Computed values

When interstitial H next to interstitial H in monoclinic HfO2 [P21/c] (net spin 1 μB at charge -1 and 0 μB at charge -2, in a metastable form at charge -1) is calculated with DD-r2SCAN (remark: one charge is never the lowest (negative U); it has rearranged away from the named sites; the pair isn't bound at some charges), the ε(-2/-1) − Ev is 3.32 eV and the Ec − ε(-2/-1) is 3.26 eV.
We ran DD-RSH-CAM + a hydrogenic model with r2SCAN's band mass on Hf on Zn's site in wurtzite ZnO [P63mc] (remark: spin-orbit coupling matters here, and is left out; less sure for a partly filled d or f shell; the host's gap may be too wide) and found that its ε(+1/+2) − Ev is 3.81 eV, its Ec − ε(+1/+2) is 0.13 eV, its ε(0/+1) − Ev is 3.91 eV and its Ec − ε(0/+1) is 0.03 eV.
When an adatom of H on free-standing monolayer WS2 (2H) under 2% biaxial tension is calculated with dielectric-dependent range-separated hybrid r2SCAN (remark: the same atoms are lower as another defect; such values missed their lab check), the ε(0/+1) − Ev is 1.40 eV, the Ec − ε(0/+1) is 1.02 eV and the CTL (+1/0) w.r.t. vacuum is -4.92 eV.
We ran r2SCAN with HSE06 band edges on an Ag_{i} center in 4H-silicon carbide [P6_3mc] (remark: a lower state may be missing; less sure for a partly filled d or f shell; the host's gap may be too narrow) and found that its ε(+1/+2) − Ev is 0.58 eV and its Ec − ε(+1/+2) is 2.55 eV.
When substitutional Zr on the Mo site next to Se vacancy in freestanding 2H-MoSe2 monolayer is calculated with dielectric-dependent range-separated hybrid r2SCAN (remark: such values missed their lab check), the ε(0/+1) − Ev is 0.19 eV, the Ec − ε(0/+1) is 2.25 eV, the CTL (+1/0) w.r.t. vacuum is -5.80 eV, the ε(-1/0) − Ev is 1.00 eV, the Ec − ε(-1/0) is 1.43 eV and the CTL (0/-1) w.r.t. vacuum is -4.98 eV.
We ran HSE06 on B on Si's site next to C on Si's site in β-Si3N4 [P63/m] (in its lowest form at each charge) (remark: the pair may not be bound; its two charges lie on unlike sites or axes; not checked against measurements) and found that its ε(-1/0) − Ev is 1.38 eV, its ∂(ε(0/-1) − E_VBM)/∂P is -41 meV/GPa and its d[EC − ε(0/-1)]/dP is 55 meV/GPa.
We ran PBEsol on r2SCAN geometries on an interstitial magnesium impurity in amorphous hydrogenated silicon-rich nitride (SiN:H, 13% H) (ground-state site in each structural model, averaged over models) (remark: not checked against measurements; the glass is a bond-switching model) and found that its ε(0/+2) − Ev is 0.77 eV.
When a Se_{Si} center in silicon-I (spin-polarized, total moment 0 μB at charge state +2 and 1 μB at charge state +1) is calculated with DD-r2SCAN, the ε(+1/+2) − Ev is 0.46 eV and the Ec − ε(+1/+2) is 0.69 eV. As measured, Si (Fd-3m) has a defect level below the conduction band of 306.6 meV, or 0.3066 eV (for Se, double donor, first donor level (0/+), optical ionization) and a defect level below the conduction band of 0.5932 eV (for Se, double donor, ++/+, substitutional, 1s(A1)).